Simulation summary

Formula & Space group & Theory & Theoretical E_gap [eV] \\
\hline
CuInI2Br2 & P1 & HSE06 hybrid DFT & 2.48 \\